At the r²SCAN level, P on C's site next to interstitial O in 4H-SiC (P63mc) (4H polytype, charge -1, on the C site with 4 Si at 1.89 Å, atom: P with 4 Si at 2.14 to 2.19 Å, part of the defect) shows a net Bader charge on P in the ground state of -2.03 e.
At the r²SCAN level, the H–vacancy complex (H$_{i}$–Vac$_{P}$) in zinc-blende InP (charge state 0) (remark: the vacancy's electrons may be shared out unevenly) shows a Bader partial charge q on one phosphorus atom lying 4.7 Å from the defect center of -0.82 e and an avg. Bader charge (2 In sites, 5.6 Å from defect center) of 0.81 e.